First-principles data

According to DFT (PBEsol), Sc2PtZn in Fm-3m has an a of 6.544 Å, a density ρ of 8.304 g cm⁻³, a mean nearest-neighbor separation of 2.834 Å and a shortest interatomic contact of 2.834 Å.
According to DFT (PBE), MoGeSi in Cmcm (remark: without LO-TO splitting) has a top zone-centre optical mode of 359 1/cm.
According to DFT (r2SCAN), Li3In in Fm-3m has a density of electronic states g(E) within roughly 0.4 eV on either side of the Fermi level of 0.375 states/eV per atom.
According to r²SCAN+SOC, L10 NiCu (remark: doubtful: the average over energy may be far from the value at the Fermi level itself, and can even change the other way) has a density of electronic states g(E) within roughly 0.4 eV on either side of the Fermi level of 1.013 states/eV per atom.
At the DFT (r2SCAN) level, BaSrZr2O6 in Fm-3m shows a mean atomic volume of 14.6 Å³ per atom.
According to DFT (PBEsol), PdNiGe2 in Pmc21 has a ΔE_f of -0.43 eV per atom.
According to DFT (LDA), the neutral copper interstitial (Cu_i) in half-Heusler ScPdSb (pure-element reservoirs, 24-atom supercell) (remark: doubtful: it includes the strain energy of another functional's geometry) has a ΔE_f of 1.05 eV.
At the DFT (r2SCAN) level, the (010) surface of HgP4 in P21/c (7.8 Å slab) shows a γ_surf of 0.76 J/m^2.
At the DFT (PBEsol) level, the (001) surface of CoAl in C2/m (7.8 Å slab) shows a γ_surf of 2.17 J/m^2.
At the r²SCAN+rVV10 level, Ta3ReS4Te4 in Pm shows a theoretical band gap E_g of 0.00 eV.
At the r²SCAN+SOC level, Zr2CN in P4/mmm shows a density of electronic states g(E) within roughly 0.4 eV on either side of the Fermi level of 0.229 states/eV per atom.
According to PBE+D3(BJ), a 2D sheet of BiSbTe3 in R3m (1 monolayer) has an ionization potential (IP) of 5.05 eV.
At the DFT (r2SCAN) level, the (10-10) surface of SrAg4Sb2 in R-3m (6.8 Å film) shows a mean nearest-neighbor separation of 2.839 Å, a film thickness (nucleus to nucleus) of 6.183 Å and a shortest interatomic contact of 2.710 Å.
According to CHGNet 0.3.0+D3(BJ) (machine-learned potential), the (100) surface of Cs2PdI6 in I4/mmm (8.9 Å slab) has a γ_surf of 0.18 J/m^2.
According to DFT (PBE), the (010) surface of TaNbAsP in Imm2 (6.8 Å film) has a work function φ of 4.66 eV.
At the SevenNet-l3i5 (machine-learned potential) level, a neutral carbon self-interstitial (C_i) in VSiC2 in P3m1 (pure-element reservoirs, 32-atom supercell) shows a ΔE_f of 1.31 eV.